Na2MgGeO4 (Pc); DD-r2SCANH with spin-orbit coupling; calculated band gap 7.5 eV